{"formula": "Be1 Mg1 O2", "sg": "Pmn21, No. 31", "xc": "r²SCAN", "density [g/cm³]": 3.27, "energy above competing phases [meV/atom]": 99, "cohesive energy [eV/atom]": 5.67}
{"formula": "K1 N5 Ta2 Yb1 Zn1", "sg": "Cc, No. 9", "xc": "HSE06", "formation energy [eV/atom]": -0.88}
{"formula": "Au1 O1 Sb1", "sg": "P21/m, No. 11", "xc": "r2SCAN+rVV10", "formation energy [eV/atom]": -0.77}
{"formula": "Cu2O2(SeO4)", "sg": "P42/mcm", "xc": "r2SCAN+rVV10", "computed band gap [eV]": 0.00}
{"formula": "Si5 Sr3 Tm2", "sg": "Cmcm, No. 63", "xc": "r²SCAN", "formation energy [eV/atom]": -0.48}
{"formula": "CoB2O4 (cobalt metaborate)", "sg": "Cc, No. 9", "xc": "r2SCAN+U", "bulk modulus [GPa]": 179}
{"formula": "Mo2 O4 Sr1", "sg": "P-1, No. 2", "xc": "r²SCAN", "density [g/cm³]": 6.30, "energy above competing phases [meV/atom]": 53, "cohesive energy [eV/atom]": 5.81}
{"formula": "O4 Ti1 V2", "sg": "Imma, No. 74", "xc": "r2SCAN+U", "shear modulus [GPa]": 62, "Young's modulus [GPa]": 166}
{"formula": "ordered Mg2.5Zn0.5Ti2VN6", "sg": "C2/m, No. 12", "xc": "r²SCAN", "largest atomic moment [μB]": 0.69, "magnetisation [T]": 0.00, "lead of parallel spins over the best other order [meV per magnetic atom]": -8}
{"formula": "Cd1 In1 Na1 Sb2", "sg": "P2/m, No. 10", "xc": "r2SCAN+rVV10", "shear modulus [GPa]": 15, "Young's modulus [GPa]": 40}
{"formula": "BP (boron phosphide)", "sg": "Pa-3, No. 205", "xc": "r²SCAN", "magnetic moment [μB/atom]": 0.00}
{"formula": "ordered Mg0.5Zn0.5S", "sg": "Pca21, No. 29", "xc": "r2SCANh", "computed band gap [eV]": 4.08}
{"formula": "Zn3MnVN4", "sg": "P31m", "xc": "r²SCAN", "remark": "the magnetic order is undecided", "magnetic moment [μB/atom]": 0.07}
{"formula": "Al1 Fe1 Sb1", "sg": "P3m1, No. 156", "xc": "r2SCAN+rVV10", "volume [Å³/atom]": 20.9}
{"formula": "BaSnSb2S6", "sg": "P21/c", "xc": "r²SCAN", "density [g/cm³]": 4.37, "energy above competing phases [meV/atom]": 15, "cohesive energy [eV/atom]": 3.64}
{"formula": "Pr4Mn8GeSi3C4", "sg": "Pm", "xc": "r²SCAN", "volume [Å³/atom]": 15.7}